Simulation summary

Q: What does r²SCAN give for AlCa₂GaO₂Y₄ (space group I4/mmm)?
A: The mass per unit volume is 4.462 g/cm3, the average nearest-neighbor distance is 2.551 angstrom, the length of lattice vector a is 6.691 angstrom, the lattice parameter c is 9.383 angstrom, the average distance from Al to its 12 nearest neighbors is 3.336 angstrom and the average distance from Ga to its 12 nearest neighbors is 3.336 angstrom.

Q: What does r²SCAN give for Cu₂MgO₆Zn₃ (space group P31m)?
A: The mass per unit volume is 5.244 g/cm3, the average nearest-neighbor distance is 1.953 angstrom, the length of lattice vector a is 5.537 angstrom, the lattice parameter c is 5.290 angstrom and the average distance from Cu to its 4 nearest neighbors is 1.966 angstrom.

Task: estimate the r²SCAN result for C₂Nb₂V (space group P4/mbm).
Answer: mass per unit volume 7.770 g/cm3, average nearest-neighbor distance 2.226 angstrom, length of lattice vector a 5.959 angstrom, lattice parameter c 3.139 angstrom, average distance from Nb to its 4 nearest neighbors 2.330 angstrom and average distance from V to its 4 nearest neighbors 2.259 angstrom

As measured, LaO3Sc (perovskite, Pnma) has a density of 5.786 g/cm³ (from unit-cell volume).
Task: estimate the HSE result for LaO₃Sc (space group R-3c).
Answer: mass per unit volume 5.799 g/cm3, average nearest-neighbor distance 2.144 angstrom, length of lattice vector a 5.760 angstrom, lattice parameter c 13.87 angstrom and average distance from Sc to its 6 nearest neighbors 2.093 angstrom

Q: What does r²SCAN give for S₂Se₂V₃ (space group Cm)?
A: The mass per unit volume is 5.277 g/cm3, the average nearest-neighbor distance is 2.394 angstrom, the length of lattice vector a is 13.05 angstrom, the b-axis lattice constant is 3.342 angstrom, the lattice parameter c is 6.000 angstrom and the conventional unit-cell parameter β is 115.7 degrees.

Task: estimate the r²SCAN result for CaO₄Y₂ (space group Cmcm).
Answer: mass per unit volume 4.734 g/cm3, average nearest-neighbor distance 2.253 angstrom, length of lattice vector a 3.302 angstrom, b-axis lattice constant 11.00 angstrom, lattice parameter c 10.89 angstrom and average distance from Y to its 6 nearest neighbors 2.289 angstrom

Task: estimate the HSE result for Mg2GaIn3O8 (space group R3m).
Answer: mass per unit volume 5.832 g/cm3, average nearest-neighbor distance 1.998 angstrom, length of lattice vector a 6.240 angstrom, lattice parameter c 14.97 angstrom and average distance from In to its 6 nearest neighbors 2.169 angstrom

Task: estimate the r²SCAN result for Ca₃Cd₂Zn₂ (space group Immm).
Answer: mass per unit volume 4.316 g/cm3, average nearest-neighbor distance 2.869 angstrom, length of lattice vector a 3.921 angstrom, b-axis lattice constant 4.757 angstrom, lattice parameter c 19.63 angstrom and average distance from Zn to its 2 nearest neighbors 2.625 angstrom

Q: What does r²SCAN+D3(BJ) give for Nb₂S₈VW (space group Pmm2)?
A: The mass per unit volume is 5.013 g/cm3, the average nearest-neighbor distance is 2.409 angstrom, the length of lattice vector a is 3.262 angstrom, the b-axis lattice constant is 12.18 angstrom, the lattice parameter c is 5.645 angstrom and the average distance from Nb to its 6 nearest neighbors is 2.454 angstrom.

Q: What does r²SCAN give for BiGeSc₃Te₂Y (space group Pm)?
A: The mass per unit volume is 6.061 g/cm3, the average nearest-neighbor distance is 2.853 angstrom, the length of lattice vector a is 7.264 angstrom, the b-axis lattice constant is 4.174 angstrom, the lattice parameter c is 7.264 angstrom and the conventional unit-cell parameter β is 108.9 degrees.

Q: What does GGA-PBEsol give for FeGa₄Mn₄Ni₄Ru₃ (space group P-43m)?
A: The mass per unit volume is 9.286 g/cm3, the average nearest-neighbor distance is 2.485 angstrom, the length of lattice vector a is 5.803 angstrom, the average distance from Ru to its 8 nearest neighbors is 2.529 angstrom and the average distance from Fe to its 8 nearest neighbors is 2.463 angstrom.

Q: What does r²SCAN give for Zr2VCoCu2 (space group C2/m)?
A: The mass per unit volume is 7.792 g/cm3, the average nearest-neighbor distance is 2.596 angstrom, the length of lattice vector a is 8.679 angstrom, the b-axis lattice constant is 5.109 angstrom, the lattice parameter c is 4.842 angstrom and the conventional unit-cell parameter β is 123.6 degrees.

Task: estimate the r²SCAN result for PbSnTi₆ (space group Amm2).
Answer: mass per unit volume 7.035 g/cm3, average nearest-neighbor distance 2.822 angstrom, average distance from Sn to its 12 nearest neighbors 2.956 angstrom and average distance from Pb to its 12 nearest neighbors 2.963 angstrom

Q: What does HSE give for As₄CaIn₂Sr₂ (space group C2/m)?
A: The mass per unit volume is 4.644 g/cm3, the average nearest-neighbor distance is 2.757 angstrom, the length of lattice vector a is 14.53 angstrom, the b-axis lattice constant is 4.311 angstrom, the lattice parameter c is 11.09 angstrom and the conventional unit-cell parameter β is 129.9 degrees.

Q: What does GGA-PBEsol give for ordered Fe₃Si₀.₅Ge₀.₅ (space group P4/mmm)?
A: The mass per unit volume is 8.316 g/cm3, the average nearest-neighbor distance is 2.409 angstrom, the average distance from Ge to its 8 nearest neighbors is 2.435 angstrom and the average distance from Si to its 8 nearest neighbors is 2.400 angstrom.

Task: estimate the HSE06+D3 result for SbS2 (space group C2/m).
Answer: mass per unit volume 4.239 g/cm3, average nearest-neighbor distance 2.312 angstrom, length of lattice vector a 15.17 angstrom, b-axis lattice constant 3.892 angstrom, lattice parameter c 11.81 angstrom and conventional unit-cell parameter β 123.3 degrees